First-principles data

1. tetragonal Zr2Pt2Bi (space group #127): r2SCAN colour CIELAB (L*) 81, colour CIELAB (a*) -1, colour CIELAB (b*) 4, colour CIELAB (C*) 4
2. orthorhombic LuNiGa2 (space group #63): r2SCAN colour CIELAB (L*) 79, colour CIELAB (a*) 2, colour CIELAB (b*) 8, colour CIELAB (C*) 8